Rb<sub>2</sub>Ca<sub>9</sub>Se<sub>9</sub> in I4/mmm | r²SCAN+rVV10, harmonic | min. optical phonon freq. at Γ (DFT-r2SCAN, neg. if imag.) 17 cm^-1 | highest q = 0 phonon frequency from the analytic part of the r2SCAN dynamical matrix 225 cm^-1 | minimum r2SCAN phonon frequency at cell-doubling zone-boundary points (negative if imaginary) 4 cm^-1 | softest unstable phonon frequency calculated with the r2SCAN functional (negative, or 0 if there is none) 0 cm^-1 | maximum phonon frequency (r2SCAN) 257 cm^-1 | r²SCAN mean phonon frequency 140 cm^-1